r2SCAN ΔSCF on r2SCAN+rVV10 geometries run on dried amorphous SiO2, with strained, exposed Si and 1.4 free OH per nm², C atom (in C4H10N; bonded to 3 H and C; one of 2 alike) of reacted SiH2(NEt2)2 (split into C4H12NSi (on O) and C4H10N (on Si)), coverage 0.69 per nm² (remark: not checked against measurements; one small patch, and a learned potential made the glass; the surface is metastable, as it has a lower form; other products may be lower) finished: core-level C 1s binding-energy shift (relative to C bonded to 3 H and C in gaseous SiH2(NEt2)2) = 0.05 eV, initial-state part of the C 1s shift (relative to C bonded to 3 H and C in gaseous SiH2(NEt2)2) = 0.69 eV, final-state (screening) part of the C 1s shift (relative to C bonded to 3 H and C in gaseous SiH2(NEt2)2) = -0.64 eV
HSE06 ΔSCF on r2SCAN+rVV10 geometries run on clean Si(100)-p(2×2) with buckled dimers, C atom (in CH3S; bonded to 3 H and S) of reacted MeSH (split into CH3S (on Si) and H (on Si)), adsorbate coverage of 0.85 per nm² (remark: not checked against measurements; other products may be lower) finished: core-level C 1s binding-energy shift (relative to C bonded to 3 H and S in gaseous MeSH) = -1.50 eV
HSE06 ΔSCF on r2SCAN+rVV10 geometries run on hydroxylated m-HfO2(-111) with terminal and bridging OH coverages of 2.3 and 2.3 nm⁻², C atom (in C12H15HfO; bonded to 3 H and C; one of 2 alike) of the adsorbed product of the step O-Hf(MeCp)2(OMe)* + H2O → O-Hf(MeCp)2(OH)* + MeOH (earlier: Hf(MeCp)2Me(OMe) binds at O-H and loses Me as CH4), adsorbate coverage of 0.76 per nm² (remark: not checked against measurements; the product may have lower forms) finished: core-level C 1s binding-energy shift (relative to C bonded to 3 H and C in gaseous Hf(MeCp)2Me(OMe)) = -0.09 eV
HSE06 ΔSCF on r2SCAN+rVV10 geometries run on hydroxylated α-Al2O3(0001) surface with 15.3 bridging OH groups per nm², C atom (in C10H14IrO4; bonded to H and 2 C; C-C 1.40 Å) of the adsorbed product of the step O-H* + Ir(acac)3 → O-Ir(acac)2* + Hacac, adsorbate coverage of 0.73 per nm² (remark: not checked against measurements; the product may have lower forms) finished: core-level C 1s binding-energy shift (relative to C bonded to H and 2 C in gaseous Ir(acac)3) = -0.58 eV